{"formula": "(11-20)-oriented monoclinic In4AlP4Sb surface", "sg": "Cm", "case": "d_slab = 6.3 Å", "xc": "r2SCAN", "surface energy [J/m²]": 0.64}
{"formula": "orthorhombic MgZr3", "sg": "Pmmn", "case": "Mg_Zr^0 (site 2 of 2), in the magnesium-rich limit, using a cell of 32 atoms", "xc": "r²SCAN-L", "remark": "doubtful: it includes the strain energy of another functional's geometry", "formation energy [eV]": 0.39}
{"formula": "monoclinic Ga3AlN3P", "sg": "Pm", "case": "N_i^0, vs. pure elements, 32 atoms/cell", "xc": "LDA", "remark": "doubtful: it includes the strain energy of another functional's geometry", "formation energy [eV]": 1.81}
{"formula": "rhombohedral Mg6Ga5N", "sg": "R-3c", "case": "Mg_i^0, vs. pure elements, 24 atoms/cell", "xc": "PBEsol", "formation energy [eV]": 1.07}
{"formula": "(010)-oriented monoclinic Pd5Au surface", "sg": "C2/m", "case": "d_slab = 12.4 Å", "xc": "r²SCAN+SOC", "remark": "doubtful", "density of states within about 0.2 eV of the Fermi level [states/eV per atom]": 1.847}
{"formula": "orthorhombic Zn2VO4", "sg": "Imma", "case": "Ga_Zn (6-fold site), substitution level 1/8", "xc": "HSE06", "remark": "doubtful", "calculated widest gap near the Fermi level [eV]": 1.607}
{"formula": "tetragonal W3Mo", "sg": "I4/mmm", "xc": "MGGAC", "density of states within about 0.4 eV of the Fermi level [states/eV per atom]": 0.453}
{"formula": "Bi2SO6", "sg": "C2/c", "case": "(001) surface, 3.9 Å film", "xc": "PBEsol", "electron affinity [eV]": 2.59}
{"formula": "monoclinic V5Pd7", "sg": "C2/m", "case": "Pd_V^0 (next to 8 Pd and 4 V), calculated in a cell of 36 atoms", "xc": "r2SCAN", "remark": "doubtful", "density of states within about 0.4 eV of the Fermi level [states/eV per atom]": 0.829, "spin polarisation near the Fermi level [%]": 10.28, "net spin moment of the cell [μB]": 7.434, "largest spin moment on one atom [μB]": 1.619}
{"formula": "6H-zinc sulphide", "case": "Au_Zn (site 1 of 3), substitution level 1/24", "xc": "HSE06", "remark": "doubtful: the run may have ended in a false, metastable or unconverged electronic or spin state", "calculated widest gap near the Fermi level [eV]": 2.617, "calculated gap between filled and empty levels [eV]": 0.000, "net spin moment of the cell [μB]": 0.000, "largest spin moment on one atom [μB]": 0.000, "experimental value": "undoped ZnS (6H, P63mc): band gap = 3.84 eV"}
{"formula": "monoclinic Y3ScGa2Se6", "sg": "Cm", "xc": "r2SCAN", "volume [Å³ per atom]": 24.3}
{"formula": "monoclinic Al4Te3S3", "sg": "Cm", "xc": "HSE06", "calculated band gap [eV]": 3.19}
{"formula": "tetragonal Hf3Te2", "sg": "I4/mmm", "xc": "OFR2", "density of states within about 0.4 eV of the Fermi level [states/eV per atom]": 0.568}
{"formula": "tetragonal PtRh2S4", "sg": "I41/amd", "case": "V_S^0, calculated in a cell of 28 atoms", "xc": "HSE06", "density of states within about 0.4 eV of the Fermi level [states/eV per atom]": 0.419}
{"formula": "(100)-oriented orthorhombic LaAuGaAl2 surface", "sg": "Imm2", "case": "d_slab = 4.3 Å", "xc": "HSE03", "remark": "doubtful: it includes the strain energy of another functional's geometry", "surface energy [J/m²]": 1.20}
{"formula": "(001)-oriented tetragonal OsAl2 surface", "sg": "I4/mmm", "case": "d_slab = 12.4 Å", "xc": "mTASK", "work function [eV]": 2.33}